Computed values

We ran r2SCAN+SOC on trigonal CaZnTe₂ (space group P3̄1m, No. 162) (remark: doubtful: the cell and its end members may not have kept one structure) and found that its excess enthalpy over a mechanical mixture of P63/mmc CaTe and P63/mmc ZnTe is 85.55 meV/atom.
When trigonal CaZn₅Te₆ (space group P3̄1m, No. 162) is calculated with AM05 (remark: doubtful: the cell and its end members may not have kept one structure), the excess enthalpy over a mechanical mixture of P63/mmc CaTe and P63/mmc ZnTe is 40.91 meV/atom.